Simulation summary

Compound, Case, Theory, Remark, Result
the reaction Ru(EtCp)2* → Ru(cyclo[C(CHCH3)CHCHCHCH])(EtCp)* + H* on Ru(0001) precovered with 1.3 (EtCp) per nm², 1.59 nm² cell, harmonic transition-state theory on rev-vdW-DF2, "this method missed its lab check on clean surfaces' barriers; may be too fast, as any rise to the separated fragments isn't counted", log10 of the forward rate constant in s⁻¹ (200 °C) 8.2; log10 of the forward rate constant in s⁻¹ (300 °C) 9.1; log10 of the forward rate constant in s⁻¹ (400 °C) 9.7
the reaction HCOOH* + O* → HCOO* + OH* on Mo(111), -, harmonic transition-state theory on r²SCAN+rVV10//rev-vdW-DF2, the same calculation in rev-vdW-DF2 missed its lab check on barriers, "log10 of the forward rate constant in s⁻¹ (200 °C, per site at unit coverages) 12.8; log10 of the forward rate constant in s⁻¹ (300 °C, per site at unit coverages) 12.7; log10 of the forward rate constant in s⁻¹ (400 °C, per site at unit coverages) 12.6; log10 of the backward rate constant in s⁻¹ (300 °C, per site at unit coverages) 7.8"